Computed values

According to r2SCAN, CsPa$_3$O$_2$N$_4$ [P2$_1$/m] (element: N) has a mean N 1s core-level shift due to screening of 0.34 eV.